Calculated properties

With PET-OMAD-S (machine-learned potential), we obtain for Ca2SnTe3 (Immm) (+1% strain applied along the [010] axis) an atomic volume of 32 Å3/atom.